DFT results

Co₅Si₆ (No. 71) | PET-OMat-S (machine-learned potential) | compression modulus: 186 GPa
FeCo₂PtN (No. 123) | SevenNet-0 (machine-learned potential) | compression modulus: 189 GPa